Simulation summary

1. Rb<sub>2</sub>Li<sub>4</sub>SbBi (space group Pmm2, No. 25), neutral V<sub>Rb</sub> (site 2 of 2), supercell size: 32 atoms: DSH (remark: doubtful: the k-mesh, or the interpolation on it, may be too coarse) calculated widest band gap in the vicinity of the Fermi level 0.979 eV, net μ<sub>spin</sub> per cell 1 μ_B, largest local spin magnetic moment μ<sub>spin</sub> 0.096 μ_B
2. Li<sub>2</sub>YScSe<sub>4</sub> (space group P2/m, No. 10), Hf<sub>Sc</sub>, site fraction 1/4: TM calculated widest band gap in the vicinity of the Fermi level 1.370 eV, calculated gap between the highest occupied and lowest unoccupied levels 0.000 eV